Computed values

alpha-WB (I41/amd), (105) surface / r2SCAN / surface energy per unit area 2.89 J m-2